Simulation summary

LiMgF₃ (Pm-3m, no. 221) was studied in r²SCAN (remark: doubtful: it includes the strain energy of another functional's geometry), where its E_form equals -3.38 eV atom⁻¹.
GeSSe (Cc, no. 9) was studied in GGA-PBEsol, where its E_form equals -0.27 eV atom⁻¹.
Within r²SCAN, PtPd₃CuAl₃ (P4mm, no. 99) (remark: doubtful: it includes the strain energy of another functional's geometry) is found to have an E_form of -0.78 eV atom⁻¹.
When SiC (phase not stated) is measured, the formation enthalpy is -15 kcal/mol (298 K). Within PET-OMat-S (machine-learned potential), SiC (P3m1, no. 156) is found to have an E_form of 0.28 eV atom⁻¹.